DFT results

quartz (silicon dioxide) in P3_221, Nb_Si defect, charge -1, spin 1, about C2 symmetry, nucleus: O with 2 Si at 1.61 to 1.63 Å, 3.4 Å from the atom with the most spin, mean of 2 alike / hybrid DFT (HSE06) / principal ¹⁷O hyperfine value (smallest in size): -0.14 MHz / principal ¹⁷O hyperfine value (middle in size): -0.20 MHz / principal ¹⁷O hyperfine value (largest in size): -1.29 MHz / core-polarization part of the isotropic ¹⁷O hyperfine coupling: 0.09 MHz
monoclinic hafnium dioxide in P2_1/c, Cu_Hf defect, charge +1, spin 1, about C1 symmetry, nucleus: O with 1 Cu at 1.84 Å and 2 Hf at 2.32 to 2.41 Å, with the most spin / hybrid DFT (HSE06) (remark: a lower, rearranged state exists; the ground state is unsure) / principal ¹⁷O hyperfine value (smallest in size): 30.5 MHz / principal ¹⁷O hyperfine value (middle in size): 32.5 MHz / principal ¹⁷O hyperfine value (largest in size): -159 MHz / core-polarization part of the isotropic ¹⁷O hyperfine coupling: 58.6 MHz